Relaxed structures from a DFT study of interstitial N inside the layer in free-standing monolayer InSe

They can include metastable forms and reference structures, such as a clean host or a free molecule. Learned potentials proposed many of the starting structures, and made any amorphous part.

A slab (In72NSe72, net moment 1 μB), relaxed in r2SCAN+rVV10:
145
Lattice="24.0428 0 0 -12.0214 20.8217 0 0 0 21" pbc="T T F"
Se 9.883 19.499 7.487
Se 0.058 2.5 7.6
Se 4.043 2.356 7.818
Se 12 16.149 7.845
Se -8.003 16.189 7.826
Se -5.988 19.67 7.834
Se 8.045 2.321 7.885
Se 12.067 2.307 7.933
Se 18.068 5.741 7.934
Se -1.988 5.808 7.88
Se 2.019 5.818 7.908
Se 6.031 5.804 7.874
Se 10.041 5.779 7.902
Se 14.056 5.762 7.928
Se 12.035 9.236 7.9
Se 16.049 9.229 7.906
Se -4 9.255 7.913
Se 0.011 9.287 7.894
Se 4.014 9.274 7.89
Se 8.018 9.253 7.902
Se -6.004 12.725 7.888
Se -1.994 12.741 7.902
Se 6.004 12.726 7.916
Se 10.009 12.697 7.881
Se 14.033 12.703 7.881
Se 2.018 12.753 7.92
Se -3.992 16.204 7.885
Se 0.027 16.217 7.933
Se 4.029 16.231 7.939
Se 7.991 16.165 7.946
Se -9.995 19.663 7.856
Se -1.964 19.675 7.909
Se 16.081 2.289 7.954
Se 2.083 19.673 7.967
Se 20.134 2.243 8.082
Se 6.262 19.77 8.321
In 23.877 0.057 8.546
In 8.025 0.001 9.149
In 4.046 0.05 9.088
In 2.01 3.459 9.098
In 6.034 3.489 9.138
In 12.017 13.849 9.146
In -8.013 13.89 9.142
In 14.011 17.307 9.086
In -6.018 17.361 9.124
In 10.027 17.401 9.086
In 18.083 3.437 9.237
In -1.855 3.463 9.174
In 10.046 3.466 9.179
In 14.075 3.454 9.216
In -3.974 6.932 9.184
In 8.032 6.938 9.17
In 12.045 6.927 9.184
In 16.065 6.918 9.194
In -0.009 6.968 9.162
In 4.033 6.962 9.163
In -6.004 10.415 9.176
In -1.996 10.425 9.176
In 2.015 10.428 9.176
In 6.013 10.411 9.181
In 10.03 10.395 9.173
In 14.042 10.393 9.169
In 8.023 13.848 9.191
In -4.006 13.892 9.165
In 0.004 13.894 9.191
In 4.02 13.907 9.2
In -1.998 17.36 9.181
In 2.027 17.359 9.234
In 0.043 20.816 9.205
In 16.093 0.009 9.284
In 6.028 17.344 9.261
In 20.696 0.036 9.447
N 22.747 0.534 10.262
In 7.969 0.003 11.936
In 3.972 0.052 11.854
In 1.968 3.445 11.897
In -1.926 3.544 11.937
In 6.005 3.485 11.924
In 4.016 6.949 11.942
In -0.021 6.966 11.947
In -4.025 13.898 11.95
In 12.004 13.861 11.928
In 16.007 13.912 11.93
In 13.97 17.34 11.852
In -6.049 17.37 11.91
In 9.99 17.389 11.913
In 10.018 3.469 11.963
In 14.038 3.469 12.004
In 18.009 3.48 12.01
In 8.019 6.936 11.955
In 12.029 6.936 11.968
In 16.041 6.942 11.98
In -4.003 6.957 11.971
In -6.02 10.433 11.959
In -2.008 10.427 11.962
In 2.001 10.413 11.961
In 6.005 10.403 11.967
In 10.022 10.398 11.958
In 14.028 10.409 11.954
In 8.014 13.845 11.97
In -0.015 13.886 11.975
In 3.994 13.878 11.989
In 1.991 17.349 12.023
In 5.965 17.271 12.03
In -2.03 17.359 11.964
In -0.026 20.816 11.991
In 15.946 0.026 12.053
In 23.642 0.122 12.102
In 7.986 20.731 12.23
Se -10.197 19.753 12.919
Se 3.989 2.326 13.179
Se 7.993 2.315 13.211
Se 20.089 2.346 13.2
Se 1.998 5.768 13.165
Se 6.01 5.781 13.223
Se 10.019 5.782 13.238
Se 4 9.249 13.24
Se 8.016 9.247 13.234
Se -4.018 9.28 13.235
Se -0.003 9.27 13.239
Se 12.028 9.252 13.236
Se 16.029 9.265 13.241
Se -2.029 12.741 13.239
Se 1.986 12.718 13.248
Se 10.027 12.706 13.242
Se 14.019 12.736 13.209
Se -6.039 12.757 13.219
Se -8.07 16.245 13.184
Se -4.058 16.219 13.213
Se 8.041 16.166 13.227
Se 11.995 16.196 13.161
Se -6.095 19.685 13.18
Se -2.06 19.674 13.235
Se 12.013 2.315 13.255
Se 16.027 2.335 13.334
Se 0.007 2.407 13.332
Se -2.005 5.833 13.271
Se 14.03 5.793 13.257
Se 18.044 5.8 13.27
Se 6.003 12.711 13.252
Se -0.04 16.196 13.258
Se 3.961 16.157 13.328
Se 5.905 19.605 13.308
Se 1.942 19.654 13.32
Se 9.934 19.516 13.513

A slab (In72NSe72, net moment 1 μB), relaxed in r2SCAN+rVV10:
145
Lattice="24.0428 0 0 -12.0214 20.8217 0 0 0 21" pbc="T T F"
Se 0.029 2.475 7.604
Se 9.892 19.559 7.605
Se 4.008 2.333 7.837
Se 8.016 2.319 7.833
Se 12.028 2.314 7.834
Se 16.043 2.311 7.829
Se -2.006 5.789 7.836
Se 6.016 5.793 7.825
Se 10.023 5.784 7.831
Se 14.032 5.78 7.833
Se 18.042 5.773 7.829
Se 12.023 9.249 7.831
Se 16.031 9.248 7.833
Se -4.011 9.259 7.834
Se -0.004 9.266 7.826
Se 4.004 9.263 7.826
Se 8.012 9.255 7.834
Se -6.02 12.73 7.832
Se -2.014 12.732 7.832
Se 1.996 12.729 7.835
Se 6.001 12.722 7.826
Se 10.013 12.715 7.824
Se 14.021 12.72 7.833
Se -8.031 16.204 7.834
Se -4.021 16.203 7.833
Se -0.011 16.2 7.832
Se 3.994 16.192 7.825
Se 12.005 16.184 7.837
Se -10.008 19.659 7.831
Se -6.027 19.675 7.834
Se -2.014 19.67 7.831
Se 1.998 19.666 7.834
Se 6.005 19.665 7.836
Se 20.08 2.288 7.888
Se 2.01 5.797 7.863
Se 8.006 16.182 7.864
In 23.909 0.077 8.63
In 4.007 0.029 9.111
In 8.008 0.006 9.107
In 12.018 0 9.108
In -1.929 3.447 9.112
In 1.978 3.463 9.098
In 6.02 3.488 9.107
In 10.026 3.472 9.107
In 14.04 3.465 9.107
In 18.048 3.461 9.11
In -4.004 6.94 9.108
In 8.02 6.941 9.107
In 12.029 6.936 9.107
In 16.041 6.93 9.107
In -0.016 6.957 9.108
In 4.022 6.958 9.11
In -6.013 10.414 9.108
In -2.008 10.416 9.107
In 1.998 10.414 9.107
In 6.006 10.413 9.107
In 10.02 10.405 9.107
In 14.028 10.403 9.107
In -4.016 13.887 9.107
In -0.009 13.886 9.107
In 4.002 13.884 9.107
In 8.007 13.859 9.11
In 12.011 13.864 9.108
In 16.02 13.884 9.107
In 13.999 17.337 9.111
In -6.023 17.358 9.107
In -2.013 17.356 9.107
In 1.997 17.352 9.107
In 5.988 17.357 9.109
In 10.012 17.378 9.099
In 4.009 20.819 9.108
In 8.072 20.769 9.112
N 23.104 0.543 10.499
In 4.006 0.029 11.888
In 8.008 0.006 11.892
In 12.017 0 11.892
In 16.03 -0.002 11.892
In -1.928 3.447 11.888
In 1.978 3.463 11.901
In 6.02 3.488 11.891
In 10.026 3.472 11.892
In 14.04 3.465 11.893
In 18.048 3.461 11.89
In -4.004 6.94 11.892
In 8.02 6.941 11.892
In 12.029 6.936 11.892
In 16.041 6.93 11.893
In -0.016 6.957 11.891
In 4.021 6.958 11.889
In -6.013 10.414 11.892
In -2.008 10.416 11.893
In 1.998 10.414 11.892
In 6.006 10.413 11.892
In 10.02 10.405 11.892
In 14.028 10.403 11.892
In -4.016 13.887 11.892
In -0.009 13.886 11.892
In 4.002 13.884 11.892
In 8.007 13.859 11.89
In 12.011 13.864 11.891
In 16.02 13.884 11.892
In 13.999 17.337 11.888
In -6.023 17.358 11.891
In -2.013 17.356 11.892
In 1.997 17.352 11.893
In 5.988 17.357 11.891
In 10.011 17.377 11.901
In 8.072 20.768 11.888
In 23.907 0.078 12.369
Se 20.08 2.288 13.111
Se 2.01 5.798 13.136
Se 8.005 16.182 13.136
Se 4.009 2.333 13.162
Se 8.015 2.319 13.166
Se 12.028 2.314 13.166
Se 16.043 2.311 13.172
Se -2.007 5.789 13.163
Se 6.016 5.793 13.174
Se 10.022 5.784 13.168
Se 14.032 5.78 13.166
Se 18.042 5.773 13.171
Se 12.023 9.249 13.168
Se 16.031 9.248 13.166
Se -4.011 9.259 13.166
Se -0.004 9.266 13.174
Se 4.004 9.263 13.173
Se 8.012 9.255 13.165
Se -6.02 12.731 13.168
Se -2.014 12.732 13.167
Se 1.996 12.729 13.165
Se 6.001 12.722 13.173
Se 10.013 12.715 13.175
Se 14.021 12.72 13.166
Se -8.031 16.204 13.165
Se -4.021 16.203 13.166
Se -0.012 16.199 13.167
Se 3.994 16.191 13.174
Se 12.005 16.183 13.162
Se -10.008 19.659 13.168
Se -6.028 19.675 13.164
Se -2.014 19.67 13.168
Se 1.997 19.666 13.166
Se 6.004 19.665 13.163
Se 0.029 2.475 13.396
Se 9.892 19.558 13.396

A slab (In72NSe72, net moment 1 μB), relaxed in r2SCAN+rVV10:
145
Lattice="24.0428 0 0 -12.0214 20.8217 0 0 0 21" pbc="T T F"
Se 0.003 2.552 7.511
Se -2.039 5.925 7.599
Se 2.049 5.901 7.627
Se 19.952 2.273 7.66
Se 0.004 9.329 7.738
Se 4.045 2.261 7.754
Se 8.017 2.307 7.806
Se 12.008 2.314 7.806
Se 15.995 2.309 7.778
Se 6.021 5.789 7.785
Se 10.019 5.788 7.802
Se 14.011 5.791 7.791
Se 18.013 5.803 7.753
Se -4.034 9.32 7.754
Se 4.038 9.316 7.77
Se 8.027 9.276 7.811
Se 12.019 9.274 7.825
Se 16.013 9.281 7.801
Se -6.035 12.772 7.837
Se -2.015 12.776 7.799
Se 2.017 12.773 7.8
Se 6.042 12.777 7.838
Se -0.003 16.221 7.823
Se 4.031 16.222 7.846
Se -2.019 19.671 7.827
Se 1.996 19.67 7.814
Se 6.016 19.663 7.847
Se 10.032 12.759 7.872
Se 14.014 12.759 7.873
Se -4.036 16.225 7.859
Se -8.065 16.253 7.93
Se 8.071 16.259 7.904
Se -6.046 19.67 7.894
Se 12.03 16.246 8
Se -10.059 19.691 7.965
Se 10.053 19.72 7.963
In 21.949 3.579 8.772
In 0.008 0.365 8.904
In 2.052 3.575 8.87
In 0.008 6.972 8.924
In 18.016 3.477 9.008
In -4.018 6.991 8.99
In 4.015 6.989 9.016
In -2.013 10.445 9.034
In 2.016 10.446 9.042
In 8.006 0.008 9.114
In 12.013 0.005 9.09
In 16.017 0.01 9.085
In 20.01 0.053 9.114
In 6.004 3.468 9.057
In 10.009 3.475 9.083
In 14.011 3.478 9.069
In 12.017 6.949 9.081
In 8.017 6.951 9.07
In 16.018 6.954 9.052
In -6.026 10.441 9.075
In 6.031 10.447 9.082
In 10.02 10.425 9.111
In 14.021 10.424 9.108
In -8.025 13.915 9.149
In -4.015 13.904 9.11
In 0.001 13.903 9.083
In 4.017 13.905 9.106
In 8.033 13.926 9.144
In -2.009 17.365 9.111
In 2.006 17.365 9.101
In 6.027 17.365 9.15
In 3.985 0.027 9.191
In 12.023 13.889 9.188
In -6.026 17.365 9.18
In -10.037 17.398 9.314
In 10.042 17.403 9.284
N 0.499 0.792 10.918
In 21.927 3.5 11.533
In 2.098 3.57 11.638
In 0.012 6.933 11.714
In 5.994 3.448 11.844
In 18.034 3.456 11.798
In -3.984 6.92 11.777
In 4.002 6.948 11.805
In 16.033 6.931 11.836
In -2.002 10.408 11.817
In 2.007 10.411 11.825
In 12.021 -0.001 11.875
In 16.029 -0.002 11.869
In 10.007 3.467 11.868
In 14.023 3.469 11.853
In 8.009 6.931 11.854
In 12.02 6.932 11.866
In -5.991 10.374 11.857
In 6.009 10.401 11.865
In 10.013 10.392 11.895
In 14.033 10.388 11.893
In -7.975 13.818 11.932
In -3.995 13.872 11.895
In 0.004 13.881 11.868
In 4.005 13.879 11.891
In 8.001 13.854 11.93
In 6.012 17.343 11.936
In -1.994 17.352 11.895
In 2.003 17.354 11.886
In 12.138 19.759 11.872
In -4.012 20.815 11.898
In 8.048 20.812 11.899
In 12.025 13.833 11.97
In -5.995 17.343 11.967
In -8.098 20.785 11.969
In -9.916 17.226 12.103
In 9.963 17.278 12.067
Se 0.013 2.043 12.24
Se -1.954 5.699 12.976
Se 7.997 2.325 13.147
Se 12.021 2.32 13.139
Se 16.045 2.327 13.116
Se 3.931 2.359 13.096
Se 20.09 2.367 13.051
Se 1.976 5.787 13.052
Se 5.984 5.777 13.096
Se 10.011 5.781 13.139
Se 14.037 5.78 13.129
Se 18.063 5.771 13.066
Se -3.972 9.202 13.097
Se -0.002 9.21 13.052
Se 3.993 9.238 13.111
Se 7.999 9.231 13.15
Se 16.05 9.223 13.14
Se -1.984 12.694 13.138
Se 1.996 12.702 13.139
Se 12.023 9.232 13.16
Se -5.961 12.655 13.175
Se 5.985 12.69 13.173
Se 9.997 12.681 13.209
Se 14.051 12.674 13.209
Se -3.967 16.174 13.193
Se 0.009 16.185 13.16
Se 3.988 16.188 13.178
Se -5.998 19.68 13.198
Se -1.994 19.669 13.166
Se 2.007 19.673 13.154
Se 6.011 19.687 13.163
Se -7.893 16.064 13.304
Se 7.936 16.12 13.28
Se 12.02 16.116 13.292
Se 9.921 19.621 13.328
Se -9.829 19.497 13.489

A slab (In72NSe72, charge +1), relaxed in HSE06:
145
Lattice="24.2335 0 0 -12.1167 20.9868 0 0 0 21" pbc="T T F"
Se 0.243 2.472 7.363
Se 8.104 2.338 7.846
Se 12.13 2.327 7.84
Se 4.093 2.392 7.839
Se 2.097 5.849 7.842
Se 10.125 5.838 7.842
Se 14.15 5.825 7.847
Se 18.169 5.81 7.796
Se 6.111 5.861 7.829
Se -4.016 9.273 7.84
Se -0.004 9.299 7.818
Se 8.098 9.348 7.843
Se 12.133 9.337 7.843
Se 2.003 12.804 7.849
Se 6.06 12.839 7.841
Se 10.099 12.839 7.845
Se -4.068 16.322 7.85
Se -0.027 16.306 7.844
Se 4.009 16.3 7.848
Se 12.095 16.327 7.79
Se -8.11 16.366 7.829
Se -6.082 19.83 7.809
Se -2.044 19.817 7.846
Se 1.985 19.806 7.847
Se 5.984 19.777 7.795
Se 16.17 2.315 7.858
Se 20.172 2.264 7.883
Se 4.056 9.347 7.85
Se 16.169 9.32 7.854
Se -6.068 12.817 7.855
Se -2.034 12.796 7.854
Se 14.137 12.838 7.851
Se 8.07 16.343 7.857
Se 10.032 19.836 7.887
Se -1.972 5.636 8.187
Se -10.238 19.957 8.189
In 24.001 0.395 8.858
In 22.435 3.099 8.853
In 8.057 0.002 9.093
In 4.117 0.09 9.113
In 2.046 3.514 9.07
In 6.12 3.546 9.099
In 10.124 3.507 9.099
In 14.14 3.493 9.1
In 18.156 3.524 9.105
In 0.114 7.014 9.119
In 4.112 7.025 9.102
In 8.121 7.021 9.1
In 12.136 7.006 9.1
In 16.166 6.986 9.097
In 20.131 6.964 9.119
In -6.036 10.475 9.098
In -2.012 10.462 9.102
In 2.011 10.475 9.099
In 6.08 10.512 9.101
In 10.116 10.505 9.099
In 14.148 10.5 9.1
In -8.082 14.019 9.093
In -4.046 13.986 9.1
In -0.016 13.976 9.101
In 4.024 13.97 9.102
In 8.076 13.996 9.099
In 12.114 14.005 9.093
In 14.081 17.444 9.111
In -6.08 17.51 9.093
In -2.04 17.483 9.098
In 1.989 17.471 9.1
In 6.017 17.473 9.099
In 10.111 17.457 9.104
In 7.952 20.913 9.115
In -0.026 20.985 9.1
In 4.005 20.959 9.099
N 23.094 1.677 10.5
In 8.057 0.002 11.899
In 4.111 0.09 11.878
In 2.046 3.514 11.927
In 6.12 3.546 11.896
In 10.124 3.507 11.898
In 14.139 3.493 11.9
In 18.154 3.525 11.895
In 0.116 7.018 11.884
In 4.111 7.025 11.899
In 8.121 7.021 11.899
In 12.136 7.006 11.899
In 16.166 6.986 11.904
In 20.128 6.968 11.886
In -6.036 10.475 11.903
In -2.012 10.464 11.904
In 2.011 10.475 11.906
In 6.08 10.512 11.9
In 10.116 10.505 11.899
In 14.147 10.5 11.898
In -8.082 14.019 11.898
In -4.046 13.988 11.897
In -0.016 13.977 11.9
In 4.024 13.97 11.9
In 8.075 13.997 11.899
In 12.113 14.004 11.9
In 14.077 17.45 11.878
In -6.081 17.512 11.895
In -2.041 17.483 11.897
In 1.989 17.472 11.9
In 6.016 17.474 11.901
In 10.109 17.458 11.893
In 7.948 20.914 11.88
In -0.025 20.985 11.898
In 4.004 20.958 11.901
In 23.996 0.394 12.149
In 22.435 3.101 12.145
Se -1.972 5.64 12.812
Se -10.243 19.96 12.81
Se 8.103 2.336 13.148
Se 16.169 2.315 13.142
Se 20.173 2.265 13.113
Se 16.168 9.321 13.146
Se -6.069 12.821 13.141
Se -2.035 12.801 13.148
Se 14.137 12.84 13.143
Se -4.071 16.325 13.144
Se 8.07 16.344 13.142
Se -2.046 19.817 13.149
Se 10.025 19.836 13.113
Se 12.129 2.326 13.158
Se 4.093 2.39 13.156
Se 2.098 5.847 13.16
Se 10.125 5.837 13.156
Se 14.149 5.824 13.153
Se 18.168 5.809 13.207
Se 6.111 5.86 13.169
Se -4.018 9.277 13.166
Se -0.004 9.301 13.189
Se 4.057 9.347 13.152
Se 8.098 9.348 13.156
Se 12.133 9.337 13.155
Se 2.003 12.806 13.153
Se 6.06 12.839 13.159
Se 10.1 12.84 13.151
Se -0.029 16.308 13.155
Se 4.009 16.3 13.153
Se 12.097 16.328 13.201
Se -8.114 16.369 13.157
Se -6.087 19.832 13.18
Se 1.984 19.807 13.153
Se 5.983 19.778 13.206
Se 0.243 2.475 13.637

A slab (In72NSe72, charge -1), relaxed in r2SCAN+rVV10:
145
Lattice="24.0428 0 0 -12.0214 20.8217 0 0 0 21" pbc="T T F"
Se 0.084 2.539 7.541
Se 9.864 19.48 7.545
Se -9.982 19.643 7.845
Se 8.051 2.324 7.936
Se 4.048 2.368 7.865
Se 6.031 5.812 7.939
Se 10.003 12.692 7.94
Se 14.034 12.687 7.937
Se 11.995 16.132 7.865
Se -7.997 16.169 7.857
Se -3.994 16.187 7.932
Se -5.98 19.662 7.857
Se 12.075 2.312 7.989
Se 2.017 5.827 7.994
Se 10.045 5.782 7.971
Se 14.066 5.76 8.005
Se -3.987 9.201 8.013
Se -0.004 9.244 7.987
Se 12.037 9.231 7.971
Se 16.056 9.208 7.99
Se 4.008 9.268 7.968
Se 8.016 9.253 7.969
Se -6 12.694 7.955
Se -2 12.712 7.976
Se 2.003 12.724 7.984
Se 5.998 12.716 7.968
Se 0.013 16.197 7.976
Se 4.014 16.203 7.988
Se 7.984 16.16 7.994
Se -1.972 19.67 7.955
Se 2.059 19.674 8.013
Se 20.168 2.237 8.146
Se 16.113 2.3 8.054
Se -1.975 5.612 8.127
Se 18.086 5.717 8.053
Se 6.176 19.726 8.128
In 23.891 0.088 8.475
In 4.04 0.042 9.097
In 1.974 3.44 9.129
In 14.004 17.301 9.098
In 10.029 17.39 9.129
In 6.034 3.49 9.189
In 10.054 3.462 9.236
In 8.032 6.938 9.236
In 4.026 6.956 9.241
In 6.008 10.412 9.248
In 10.029 10.396 9.236
In 14.05 10.384 9.236
In -8.011 13.879 9.189
In -4.008 13.878 9.224
In -0.002 13.882 9.249
In 8.01 13.857 9.242
In 12.016 13.851 9.19
In -6.022 17.358 9.154
In -2.001 17.353 9.224
In -4.004 20.819 9.189
In 14.092 3.444 9.285
In -3.918 6.858 9.294
In -0.051 6.908 9.259
In 12.055 6.921 9.255
In 16.084 6.896 9.285
In -5.985 10.381 9.254
In -1.999 10.395 9.264
In 1.993 10.402 9.251
In 4.009 13.894 9.252
In 2.019 17.356 9.264
In 6.015 17.411 9.259
In 0.038 20.814 9.253
In 4.124 20.785 9.294
In 18.153 3.401 9.352
In 20.605 0.002 9.501
In -1.719 2.98 9.498
N 22.777 0.735 10.139
In 3.948 0.057 11.862
In 1.91 3.443 11.948
In -6.061 17.381 11.94
In 9.994 17.443 11.948
In 13.946 17.374 11.862
In 7.955 0.004 11.976
In 23.586 0.264 12.002
In 5.994 3.488 11.972
In 10.016 3.465 12.02
In 4.008 6.948 12.018
In 8.015 6.939 12.02
In 12.032 6.934 12.038
In -0.023 6.98 12.043
In -6.024 10.439 12.036
In 1.993 10.419 12.036
In 6.003 10.415 12.033
In 10.019 10.41 12.02
In 14.028 10.415 12.02
In -4.032 13.903 12.008
In -0.018 13.891 12.033
In 3.995 13.886 12.036
In 8.007 13.876 12.019
In 11.998 13.887 11.973
In 15.995 13.93 11.976
In -2.034 17.362 12.008
In 5.966 17.351 12.043
In -0.031 20.819 12.036
In 14.04 3.46 12.07
In 18.06 3.454 12.133
In 16.044 6.932 12.07
In -4.02 6.975 12.078
In -2.013 10.426 12.051
In 1.985 17.352 12.051
In 3.971 20.815 12.077
In -2.003 3.6 12.185
In 7.902 20.756 12.187
Se -10.267 19.808 12.855
Se 3.97 2.325 13.195
Se 2.003 5.76 13.241
Se 8.035 16.206 13.243
Se 11.993 16.221 13.196
Se -8.094 16.275 13.207
Se -6.12 19.694 13.207
Se 7.983 2.313 13.258
Se 12.003 2.311 13.315
Se 6.011 5.778 13.288
Se 10.014 5.779 13.299
Se 14.021 5.786 13.334
Se -4.031 9.31 13.339
Se -0.001 9.292 13.339
Se 4.002 9.256 13.309
Se 8.015 9.253 13.296
Se 12.023 9.258 13.299
Se 16.021 9.271 13.315
Se 1.987 12.734 13.309
Se 6.006 12.727 13.31
Se 10.023 12.726 13.288
Se -6.056 12.778 13.277
Se -2.036 12.757 13.305
Se 14.009 12.751 13.258
Se -4.072 16.232 13.254
Se -0.045 16.206 13.305
Se 3.974 16.176 13.338
Se -2.073 19.677 13.276
Se 1.943 19.658 13.339
Se 16.016 2.306 13.376
Se 20.049 2.306 13.422
Se 18.032 5.798 13.377
Se -2.012 5.914 13.436
Se 5.893 19.607 13.435
Se 0.017 2.403 13.459
Se 9.95 19.604 13.457

A slab (In72NSe72, charge -1), relaxed in HSE06:
145
Lattice="24.2335 0 0 -12.1167 20.9868 0 0 0 21" pbc="T T F"
Se 0.086 2.56 7.56
Se 9.943 19.632 7.56
Se 8.115 2.344 7.946
Se 4.081 2.388 7.878
Se 14.144 12.787 7.946
Se -8.068 16.302 7.872
Se -4.033 16.319 7.939
Se 12.089 16.258 7.877
Se -10.072 19.806 7.858
Se -6.035 19.822 7.872
Se 12.169 2.331 7.995
Se 10.125 5.828 7.981
Se 14.178 5.805 8.011
Se 2.036 5.879 7.993
Se 6.08 5.859 7.95
Se -4.024 9.286 8.01
Se -0.003 9.327 7.986
Se 4.041 9.344 7.975
Se 8.081 9.326 7.98
Se 12.132 9.304 7.981
Se 16.182 9.282 7.995
Se -6.053 12.801 7.961
Se -2.02 12.818 7.976
Se 2.016 12.827 7.986
Se 6.045 12.815 7.974
Se 10.082 12.792 7.95
Se 0.005 16.326 7.976
Se 4.038 16.325 7.986
Se 8.043 16.284 7.992
Se -1.996 19.828 7.961
Se 2.063 19.828 8.01
Se 16.243 2.318 8.053
Se -1.988 5.67 8.117
Se 18.231 5.76 8.054
Se 6.211 19.872 8.117
Se 20.344 2.246 8.161
In 24.077 0.091 8.453
In 4.066 0.046 9.091
In 1.999 3.484 9.117
In 14.109 17.442 9.091
In -6.073 17.497 9.145
In 10.099 17.513 9.117
In 8.079 0 9.178
In 6.085 3.519 9.179
In 10.135 3.49 9.223
In -0.057 6.967 9.228
In 4.056 7.014 9.226
In 8.097 6.993 9.225
In 12.153 6.975 9.242
In -6.035 10.468 9.235
In -2.018 10.482 9.239
In 2.007 10.489 9.234
In 6.055 10.495 9.235
In 10.109 10.478 9.225
In 14.161 10.465 9.223
In -8.078 13.99 9.177
In -4.043 13.99 9.207
In -0.005 13.994 9.228
In 4.037 14.004 9.233
In 8.07 13.967 9.226
In 12.111 13.958 9.179
In -2.021 17.492 9.207
In 2.03 17.493 9.239
In 6.054 17.553 9.228
In 0.034 20.979 9.235
In 18.302 3.424 9.33
In 14.207 3.469 9.265
In -3.942 6.918 9.259
In 16.216 6.948 9.265
In 4.155 20.941 9.258
In 20.814 0.01 9.514
In 22.515 2.957 9.515
N 22.983 0.722 10.132
In 3.973 0.057 11.87
In -6.111 17.519 11.945
In 14.053 17.517 11.87
In 8.021 0.005 11.979
In 23.779 0.261 12.001
In 1.936 3.482 11.951
In 6.045 3.515 11.976
In 10.098 3.493 12.021
In -0.018 7.038 12.026
In 4.041 7.005 12.018
In 8.081 6.994 12.023
In 12.131 6.987 12.04
In -6.07 10.52 12.032
In -2.03 10.511 12.041
In 2.008 10.503 12.032
In 6.051 10.497 12.033
In 10.1 10.491 12.023
In 14.141 10.495 12.021
In -4.065 14.014 12.005
In -0.02 14.002 12.027
In 4.024 13.996 12.032
In 8.07 13.984 12.017
In 12.095 13.994 11.976
In 16.122 14.038 11.979
In -2.052 17.5 12.005
In 1.999 17.489 12.041
In 6.012 17.482 12.026
In 10.069 17.568 11.951
In -0.029 20.983 12.032
In 14.154 3.485 12.064
In 18.203 3.481 12.124
In -4.05 7.03 12.057
In 16.175 6.986 12.064
In 4.003 20.978 12.056
In -2.006 3.621 12.197
In 7.978 20.913 12.196
Se -10.348 19.965 12.847
Se 4.004 2.345 13.178
Se 8.05 2.332 13.241
Se 2.017 5.815 13.223
Se 14.122 12.849 13.24
Se 8.089 16.332 13.223
Se 12.088 16.346 13.179
Se -8.159 16.401 13.187
Se -4.104 16.36 13.233
Se -6.167 19.852 13.188
Se 12.102 2.328 13.292
Se 16.146 2.318 13.345
Se 6.059 5.825 13.268
Se 10.097 5.825 13.28
Se 14.138 5.828 13.309
Se 18.182 5.844 13.345
Se 4.032 9.332 13.287
Se 8.079 9.327 13.278
Se 12.121 9.33 13.28
Se 16.152 9.342 13.291
Se -4.06 9.379 13.308
Se -0.004 9.366 13.309
Se 2 12.836 13.284
Se 6.051 12.828 13.286
Se 10.101 12.827 13.267
Se -6.102 12.877 13.254
Se -2.052 12.858 13.278
Se -0.045 16.335 13.277
Se 4.004 16.307 13.308
Se -2.086 19.832 13.255
Se 1.964 19.813 13.308
Se 20.208 2.324 13.397
Se 0.029 2.414 13.439
Se -2.025 5.958 13.397
Se 5.944 19.761 13.396
Se 10.04 19.753 13.44
